DFT results

At the DFT (r2SCAN) level, an O atom (bonded to 3 Zn; 3.22 Å from the defect) at an O vacancy (charge 0; the missing O was bonded to 1 In, 1 Ga and 2 Zn; nearest metals Zn at 1.7 Å, In at 1.7 Å, Ga at 2.0 Å, Zn at 2.4 Å and Zn at 3.5 Å) in amorphous In-Ga-Zn oxide (In:Ga:Zn = 2:1:3) (remark: not checked against measurements; a learned potential made the glass; it may ionize in a larger cell; includes a lasting rearrangement of the glass; with the core hole its sign may differ) shows an initial-state O 1s core-level shift (CLS) from the mean O binding energy in the defect-free film of -0.31 eV and an O 1s BE shift (initial state only, same atom, defective minus pristine) of -0.16 eV.
According to DFT (r2SCAN), an O atom (bonded to 2 In and 1 Zn; 2.98 Å from the defect) at interstitial H (charge -1; as a hydroxyl; nearest metals In at 2.3 Å, Zn at 2.5 Å, In at 2.6 Å, Zn at 2.8 Å and In at 2.9 Å) in amorphous In-Ga-Zn-O (In:Ga:Zn = 4:2:3) (remark: not checked against measurements; a learned potential made the glass; metals trap two of the electrons, and in HSE06 such forms are almost never as stable as charge +1; includes a lasting rearrangement of the glass; without the cell's charged background, about 0.2 eV higher per unit of positive charge; with the core hole its sign may differ) has an initial-state O 1s core-level shift (CLS) from the mean O binding energy in the defect-free film of 0.00 eV and an O 1s BE shift (initial state only, same atom, defective minus pristine) of 0.32 eV.
According to DFT (r2SCAN), an O atom (bonded to 1 In and 3 Zn; 3.39 Å from the defect) at interstitial H (charge -1; as a hydroxyl; nearest metals In at 2.4 Å, Zn at 2.5 Å, Zn at 2.6 Å, Zn at 2.8 Å and Zn at 2.9 Å) in indium zinc oxide (amorphous, 1 In per 3 Zn) (remark: not checked against measurements; a learned potential made the glass; it may ionize in a larger cell; metals trap two of the electrons, and in HSE06 such forms are almost never as stable as charge +1; includes a lasting rearrangement of the glass; without the cell's charged background, about 0.2 eV higher per unit of positive charge; with the core hole its sign may differ) has an initial-state O 1s core-level shift (CLS) from the mean O binding energy in the defect-free film of 0.09 eV and an O 1s BE shift (initial state only, same atom, defective minus pristine) of -0.13 eV.
At the DFT (r2SCAN) level, an O atom (bonded to 2 Ga and 1 Zn; 3.92 Å from the defect) at an O vacancy holding one H (charge +1; as H on metal; the missing O was bonded to 1 In and 2 Ga; nearest metals Ga at 1.8 Å, In at 1.9 Å, Ga at 2.2 Å, Ga at 3.6 Å and Ga at 3.7 Å) in amorphous In-Ga-Zn-O (In:Ga:Zn = 1:2:1) (remark: not checked against measurements; a learned potential made the glass; includes a lasting rearrangement of the glass; without the cell's charged background, about 0.2 eV higher per unit of positive charge; with the core hole its sign may differ) shows an initial-state O 1s core-level shift (CLS) from the mean O binding energy in the defect-free film of -0.37 eV and an O 1s BE shift (initial state only, same atom, defective minus pristine) of -0.15 eV.
According to DFT (r2SCAN), an O atom (bonded to 1 In, 1 Ga and 2 Zn; to 1 In, 2 Ga and 1 Zn without the defect; 2.34 Å from the defect) at an O vacancy holding one H (charge -1; as H on metal; the missing O was bonded to 1 In, 1 Ga and 2 Zn; nearest metals Zn at 1.9 Å, Zn at 2.1 Å, In at 2.7 Å, Ga at 2.7 Å and Zn at 3.1 Å) in InGaZnO₄ (amorphous) (remark: not checked against measurements; a learned potential made the glass; metals trap two of the electrons, and in HSE06 such forms are almost never as stable as charge +1; without the cell's charged background, about 0.2 eV higher per unit of positive charge; with the core hole its sign may differ) has an initial-state O 1s core-level shift (CLS) from the mean O binding energy in the defect-free film of -0.23 eV and an O 1s BE shift (initial state only, same atom, defective minus pristine) of 0.01 eV.
According to DFT (r2SCAN), an O atom (bonded to 2 In, 1 Ga and 1 Zn; 3.97 Å from the defect) at an O vacancy holding one H (charge -1; as H on metal; the missing O was bonded to 1 In and 2 Ga; nearest metals Ga at 1.9 Å, In at 2.0 Å, Ga at 2.7 Å, Zn at 3.1 Å and Zn at 3.3 Å) in amorphous In-Ga-Zn-O (In:Ga:Zn = 2:1:1) (remark: not checked against measurements; a learned potential made the glass; it may ionize in a larger cell; metals trap two of the electrons, and in HSE06 such forms are almost never as stable as charge +1; without the cell's charged background, about 0.2 eV higher per unit of positive charge; with the core hole its sign may differ) has an initial-state O 1s core-level shift (CLS) from the mean O binding energy in the defect-free film of 0.10 eV and an O 1s BE shift (initial state only, same atom, defective minus pristine) of -0.18 eV.
According to DFT (r2SCAN), an O atom (bonded to 2 Ga and 1 Zn; 3.30 Å from the defect) at interstitial H (charge +1; as a hydroxyl; nearest metals Ga at 2.4 Å, Zn at 2.5 Å, Ga at 2.7 Å, Ga at 2.8 Å and Zn at 2.8 Å) in gallium zinc oxide (amorphous, 2 Ga per 1 Zn) (remark: not checked against measurements; a learned potential made the glass; without the cell's charged background, about 0.2 eV higher per unit of positive charge; with the core hole its sign may differ) has an initial-state O 1s core-level shift (CLS) from the mean O binding energy in the defect-free film of 0.37 eV and an O 1s BE shift (initial state only, same atom, defective minus pristine) of 0.50 eV.
According to DFT (r2SCAN), an O atom (bonded to 1 In, 1 Ga and 1 Zn; 2.67 Å from the defect) at interstitial H (charge +1; as a hydroxyl; nearest metals Zn at 2.2 Å, Ga at 2.4 Å, In at 2.5 Å, In at 2.8 Å and In at 2.9 Å) in amorphous In-Ga-Zn-O (In:Ga:Zn = 5:1:3) (remark: not checked against measurements; a learned potential made the glass; without the cell's charged background, about 0.2 eV higher per unit of positive charge; with the core hole its sign may differ) has an initial-state O 1s core-level shift (CLS) from the mean O binding energy in the defect-free film of 0.02 eV and an O 1s BE shift (initial state only, same atom, defective minus pristine) of 0.14 eV.
At the DFT (r2SCAN) level, an O atom (bonded to 4 Zn; 3.81 Å from the defect) at an O vacancy (charge 0; the missing O was bonded to 4 Zn; nearest metals Zn at 1.5 Å, Zn at 1.6 Å, Zn at 2.3 Å, Zn at 2.4 Å and Zn at 3.6 Å) in gallium zinc oxide (amorphous, 1 Ga per 5 Zn) (remark: not checked against measurements; a learned potential made the glass; with the core hole its sign may differ) shows an initial-state O 1s core-level shift (CLS) from the mean O binding energy in the defect-free film of 0.10 eV and an O 1s BE shift (initial state only, same atom, defective minus pristine) of -0.37 eV.
At the DFT (r2SCAN) level, an O atom (bonded to 2 In and 2 Zn; 2.85 Å from the defect) at an O vacancy holding one H (charge -1; as H on metal; the missing O was bonded to 3 In and 1 Zn; nearest metals In at 1.7 Å, In at 2.3 Å, In at 2.5 Å, In at 2.5 Å and Zn at 3.5 Å) in indium zinc oxide (amorphous, 1 In per 1 Zn) (remark: not checked against measurements; a learned potential made the glass; it may ionize in a larger cell; metals trap two of the electrons, and in HSE06 such forms are almost never as stable as charge +1; without the cell's charged background, about 0.2 eV higher per unit of positive charge; with the core hole its sign may differ) shows an initial-state O 1s core-level shift (CLS) from the mean O binding energy in the defect-free film of 0.00 eV and an O 1s BE shift (initial state only, same atom, defective minus pristine) of 0.15 eV.
At the DFT (r2SCAN) level, an O atom (bonded to 2 In and 1 Zn; 2.91 Å from the defect) at interstitial H (charge -1; as H on metal; nearest metals Zn at 1.7 Å, Zn at 1.7 Å, In at 2.7 Å, In at 3.2 Å and Zn at 3.4 Å) in amorphous In-Ga-Zn-O (In:Ga:Zn = 2:1:2) (remark: not checked against measurements; a learned potential made the glass; usually not the lowest form at this charge; without the cell's charged background, about 0.2 eV higher per unit of positive charge; with the core hole its sign may differ) shows an initial-state O 1s core-level shift (CLS) from the mean O binding energy in the defect-free film of -0.52 eV and an O 1s BE shift (initial state only, same atom, defective minus pristine) of -0.27 eV.
According to DFT (r2SCAN), an O atom (bonded to 4 In; 3.80 Å from the defect) at interstitial H (charge -1; as a hydroxyl; nearest metals In at 2.5 Å, In at 2.8 Å, In at 2.8 Å, In at 3.1 Å and In at 3.4 Å) in amorphous In-Zn oxide (In:Zn = 2:1) (remark: not checked against measurements; a learned potential made the glass; metals trap two of the electrons, and in HSE06 such forms are almost never as stable as charge +1; includes a lasting rearrangement of the glass; without the cell's charged background, about 0.2 eV higher per unit of positive charge; with the core hole its sign may differ) has an initial-state O 1s core-level shift (CLS) from the mean O binding energy in the defect-free film of 0.03 eV and an O 1s BE shift (initial state only, same atom, defective minus pristine) of -0.03 eV.
At the DFT (r2SCAN) level, an O atom (bonded to 2 In and 3 Zn; 3.75 Å from the defect) at interstitial H (charge -1; as a hydroxyl; nearest metals Zn at 2.1 Å, In at 2.4 Å, Zn at 2.5 Å, Zn at 2.6 Å and Zn at 2.9 Å) in amorphous In-Ga-Zn-O (In:Ga:Zn = 5:1:6) (remark: not checked against measurements; a learned potential made the glass; the structure isn't a minimum in HSE06; it may ionize in a larger cell; metals trap two of the electrons, and in HSE06 such forms are almost never as stable as charge +1; includes a lasting rearrangement of the glass; without the cell's charged background, about 0.2 eV higher per unit of positive charge; with the core hole its sign may differ) shows an initial-state O 1s core-level shift (CLS) from the mean O binding energy in the defect-free film of 0.14 eV and an O 1s BE shift (initial state only, same atom, defective minus pristine) of 0.27 eV.
At the DFT (r2SCAN) level, an O atom (bonded to 2 In and 2 Zn; 3.96 Å from the defect) at an O vacancy holding two H (charge 0; as two H on metals; the missing O was bonded to 4 In; nearest metals In at 2.3 Å, In at 2.6 Å, In at 2.6 Å, In at 2.8 Å and Zn at 3.0 Å) in amorphous In-Zn oxide (In:Zn = 1:2) (remark: not checked against measurements; a learned potential made the glass; with the core hole its sign may differ) shows an initial-state O 1s core-level shift (CLS) from the mean O binding energy in the defect-free film of 0.21 eV and an O 1s BE shift (initial state only, same atom, defective minus pristine) of 0.09 eV.
At the DFT (r2SCAN) level, an O atom (bonded to 1 In and 3 Zn; 2.69 Å from the defect) at interstitial H (charge -1; as H on metal; nearest metals In at 1.8 Å, In at 2.0 Å, In at 2.9 Å, Zn at 3.0 Å and Zn at 3.0 Å) in amorphous In-Ga-Zn-O (In:Ga:Zn = 1:1:2) (remark: not checked against measurements; a learned potential made the glass; usually not the lowest form at this charge; includes a lasting rearrangement of the glass; without the cell's charged background, about 0.2 eV higher per unit of positive charge; with the core hole its sign may differ) shows an initial-state O 1s core-level shift (CLS) from the mean O binding energy in the defect-free film of -0.35 eV and an O 1s BE shift (initial state only, same atom, defective minus pristine) of -0.06 eV.
According to DFT (r2SCAN), an O atom (bonded to 3 Ga; to 1 In and 2 Ga without the defect; 3.23 Å from the defect) at interstitial H (charge +1; as a hydroxyl; nearest metals Ga at 2.3 Å, Ga at 2.5 Å, In at 2.7 Å, In at 3.1 Å and In at 3.3 Å) in indium gallium oxide (amorphous, 2 In per 1 Ga) (remark: not checked against measurements; a learned potential made the glass; includes a lasting rearrangement of the glass; without the cell's charged background, about 0.2 eV higher per unit of positive charge; with the core hole its sign may differ) has an initial-state O 1s core-level shift (CLS) from the mean O binding energy in the defect-free film of -0.07 eV and an O 1s BE shift (initial state only, same atom, defective minus pristine) of -0.20 eV.
At the PBEsol on HSE06 geometries level, the model's only O atom bonded to three In and one Zn in the amorphous InGa3Zn2O8 in a stack of amorphous InGa₃Zn₂O₈ with an amorphous HfO₂ overlayer (remark: atoms' shifts narrowly missed their lab check; one small model of the interface) shows an initial-state O 1s BE shift vs. the mean BE inside a-InGa₃Zn₂O₈ of -0.19 eV.
According to DFT (r2SCAN), an O atom (bonded to 2 In and 1 Ga; 3.56 Å from the defect) at interstitial H (charge +1; as a hydroxyl; nearest metals Ga at 2.6 Å, In at 2.6 Å, Ga at 2.7 Å, In at 2.8 Å and In at 3.0 Å) in amorphous In-Ga-Zn-O (In:Ga:Zn = 2:3:1) (remark: not checked against measurements; a learned potential made the glass; without the cell's charged background, about 0.2 eV higher per unit of positive charge; with the core hole its sign may differ) has an initial-state O 1s core-level shift (CLS) from the mean O binding energy in the defect-free film of 0.37 eV and an O 1s BE shift (initial state only, same atom, defective minus pristine) of 0.13 eV.
According to DFT (r2SCAN), an O atom (bonded to 3 Ga; 2.68 Å from the defect) at interstitial H (charge -1; as H on metal; nearest metals Ga at 1.8 Å, In at 2.0 Å, In at 2.7 Å, In at 3.0 Å and Ga at 3.0 Å) in amorphous In-Ga-Zn-O (In:Ga:Zn = 2:2:1) (remark: not checked against measurements; a learned potential made the glass; usually not the lowest form at this charge; without the cell's charged background, about 0.2 eV higher per unit of positive charge; with the core hole its sign may differ) has an initial-state O 1s core-level shift (CLS) from the mean O binding energy in the defect-free film of 0.01 eV and an O 1s BE shift (initial state only, same atom, defective minus pristine) of -0.03 eV.
At the DFT (r2SCAN) level, an O atom (bonded to 1 In and 2 Ga; 2.90 Å from the defect) at an O vacancy holding two H (charge 0; as two H on metals; the missing O was bonded to 1 In and 2 Ga; nearest metals Ga at 1.9 Å, In at 2.4 Å, In at 3.1 Å, Ga at 3.3 Å and Ga at 3.4 Å) in indium gallium oxide (amorphous, 1 In per 2 Ga) (remark: not checked against measurements; a learned potential made the glass; includes a lasting rearrangement of the glass; with the core hole its sign may differ) shows an initial-state O 1s core-level shift (CLS) from the mean O binding energy in the defect-free film of 0.00 eV and an O 1s BE shift (initial state only, same atom, defective minus pristine) of 0.21 eV.
At the DFT (r2SCAN) level, an O atom (bonded to 1 In and 2 Zn; 3.49 Å from the defect) at an O vacancy (charge 0; the missing O was bonded to 4 In; nearest metals In at 1.9 Å, In at 2.0 Å, In at 2.6 Å, In at 2.6 Å and In at 3.6 Å) in amorphous In-Ga-Zn-O (In:Ga:Zn = 3:1:1) (remark: not checked against measurements; a learned potential made the glass; with the core hole its sign may differ) shows an initial-state O 1s core-level shift (CLS) from the mean O binding energy in the defect-free film of -0.10 eV and an O 1s BE shift (initial state only, same atom, defective minus pristine) of -0.06 eV.
According to DFT (r2SCAN), an O atom (bonded to 2 In, 1 Ga and 1 Zn; 3.87 Å from the defect) at interstitial H (charge -1; as H on metal; nearest metals In at 1.7 Å, In at 2.1 Å, In at 3.1 Å, Ga at 3.2 Å and Ga at 3.4 Å) in amorphous In-Ga-Zn oxide (In:Ga:Zn = 4:1:1) (remark: not checked against measurements; a learned potential made the glass; usually not the lowest form at this charge; without the cell's charged background, about 0.2 eV higher per unit of positive charge; with the core hole its sign may differ) has an initial-state O 1s core-level shift (CLS) from the mean O binding energy in the defect-free film of 0.33 eV and an O 1s BE shift (initial state only, same atom, defective minus pristine) of 0.16 eV.
According to DFT (r2SCAN), an O atom (bonded to 2 Ga and 1 Zn; 3.26 Å from the defect) at an O vacancy (charge 0; the missing O was bonded to 3 Ga; nearest metals Ga at 1.5 Å, Ga at 1.7 Å, Ga at 2.7 Å, Zn at 3.1 Å and Zn at 3.2 Å) in gallium zinc oxide (amorphous, 1 Ga per 1 Zn) (remark: not checked against measurements; a learned potential made the glass; with the core hole its sign may differ) has an initial-state O 1s core-level shift (CLS) from the mean O binding energy in the defect-free film of -0.14 eV and an O 1s BE shift (initial state only, same atom, defective minus pristine) of -0.46 eV.
At the DFT (r2SCAN) level, an O atom (bonded to 1 Ga and 4 Zn; 3.41 Å from the defect) at an O vacancy holding two H (charge 0; as two H on metals; the missing O was bonded to 1 Ga and 3 Zn; nearest metals Ga at 1.9 Å, Zn at 2.0 Å, Zn at 2.0 Å, Zn at 2.3 Å and Ga at 3.4 Å) in amorphous In-Ga-Zn oxide (In:Ga:Zn = 1:3:6) (remark: not checked against measurements; a learned potential made the glass; with the core hole its sign may differ) shows an initial-state O 1s core-level shift (CLS) from the mean O binding energy in the defect-free film of 0.02 eV and an O 1s BE shift (initial state only, same atom, defective minus pristine) of 0.08 eV.